First-principles data

Pd2FeCr2 (Cmcm) / DFT (PBEsol) (remark: doubtful: the cell and its end members may not have kept one structure) / mixing enthalpy with respect to I4/mmm Cr3Pd2 and I4/mmm Fe3Pd2: 30.68 meV/atom